cesium lithium chromium bromide (Cs2LiCrBr6) (P-3m1, #164), moments aligned in the same direction by GW (G0W0 from r2SCAN) -> theoretical band gap Eg 4.29 eV
ordered Hf0.5Zr0.5Fe2 (P-3m1, #164), keeping the HfTiFe4 lattice by LDA -> theoretical band gap Eg 0.00 eV
Ag2InF5 (Cmcm), +0.5% biaxial strain in the (010) plane by r²SCAN -> theoretical band gap Eg 1.48 eV
intermetallic Mo5Cu (C2/m, #12) by PBEsol -> theoretical band gap Eg 0.00 eV
intermetallic BaNiCu2 (R3m, #160), (0001)-plane biaxial strain: +2%, cell clamped out of plane by PBEsol -> theoretical band gap Eg 0.00 eV
C14H16Cl2N2O6 (P-1), at 1 GPa by DD-RSH-CAM -> theoretical band gap Eg 4.14 eV
Hg5BeS3Se3 (P3m1, #156) by PBE0 -> theoretical band gap Eg 0.89 eV
potassium barium iridium oxide (K2BaIrO5) (Immm, #71), (001)-plane biaxial strain: +1%, cell clamped out of plane by PBEsol -> theoretical band gap Eg 0.00 eV